A Li<sub>Pd</sub> center in Sr<sub>2</sub>PdSn<sub>3</sub> (Fmmm) (1/4 substitution) was studied in DFT-HSE06, where its substitution energy E<sub>sub</sub> equals 0.69 eV. A Se<sub>Sb</sub> center in Sr<sub>3</sub>BSbO<sub>3</sub> (P6<sub>3</sub>/mmc) (1/6 substitution) was studied in WC (remark: doubtful: it includes the strain energy of another functional's geometry), where its substitution energy E<sub>sub</sub> equals -0.19 eV. Within DFT-HSE06, Be substituting for Cr (12-fold site) in Cr (Pm-3n) (1 in 32) (remark: doubtful: it includes the strain energy of another functional's geometry) is found to have a substitution energy E<sub>sub</sub> of 0.16 eV. Within DFT-HSE06, an Al<sub>In</sub> center in InFeB<sub>2</sub>O<sub>6</sub> (R-3) (1/4 substitution) (remark: not the ground state; doubtful: it includes the strain energy of another functional's geometry) is found to have a substitution energy E<sub>sub</sub> of -2.82 eV. A Ge<sub>As</sub> center (site 1 of 3) in ordered Ga<sub>0.8</sub>Al<sub>0.2</sub>As (I-4m2) (1/15 substitution) was studied in DFT-r2SCAN, where its substitution energy E<sub>sub</sub> equals 1.83 eV. Within DFT-PBEsol, Mn substituting for V in VCr3 (P4/mmm) (1 in 8) is found to have a substitution energy E<sub>sub</sub> of 0.17 eV. Bi substituting for V in V3Ni (Pm-3n) (1 in 24) was studied in r²SCAN+SOC (remark: doubtful: it includes the strain energy of another functional's geometry), where its substitution energy E<sub>sub</sub> equals 2.03 eV. Within rev-vdW-DF2, Cl substituting for Al in Al6Ge5 (R-3c) (1 in 24) (remark: doubtful: it includes the strain energy of another functional's geometry) is found to have a substitution energy E<sub>sub</sub> of -0.03 eV. Sr_K (next to 3 Bi and 6 K) in BiK2Rb (P-6m2) (substitution level 1/12) was studied in DFT-HSE06 (remark: doubtful: it includes the strain energy of another functional's geometry), where its substitution energy E<sub>sub</sub> equals -0.22 eV. Within DFT-r2SCAN, a Ti<sub>Sc</sub> center in Sc<sub>4</sub>Ru<sub>3</sub>In (P4/mmm) (1/16 substitution) is found to have a substitution energy E<sub>sub</sub> of 0.01 eV. Within PET-OMAD-S (machine-learned potential), a Ga<sub>Ag</sub> center (site 1 of 2) in silver thiophosphate (Ag<sub>3</sub>PS<sub>4</sub>) (Pmn2<sub>1</sub>) (1/12 substitution) is found to have a substitution energy E<sub>sub</sub> of 0.21 eV. A Sn<sub>Al</sub> center in Pt<sub>2</sub>CuAl (P4/mmm) (1/8 substitution) was studied in vdW-DF2 (remark: doubtful: it includes the strain energy of another functional's geometry), where its substitution energy E<sub>sub</sub> equals 2.12 eV. Sn substituting for Sb in Al4As3Sb (I-42m) (1 in 4) was studied in r²SCAN+D3(BJ) (remark: doubtful: it includes the strain energy of another functional's geometry), where its substitution energy E<sub>sub</sub> equals 1.61 eV. A Mo<sub>Ti</sub> center (site 1 of 6) in Ti<sub>2</sub>CN (P3m1) (1/24 substitution) was studied in PET-OMat-S (machine-learned potential), where its substitution energy E<sub>sub</sub> equals 2.27 eV. Within PET-OMat-S (machine-learned potential), Hg substituting for Al in beta1-Cu3Al (Fm-3m) (1 in 8) is found to have a substitution energy E<sub>sub</sub> of 1.51 eV. A Ge<sub>Al</sub> center (4-fold site) in θ-alumina (C2/m) (1/24 substitution) was studied in DFT-r2SCAN, where its substitution energy E<sub>sub</sub> equals 6.28 eV.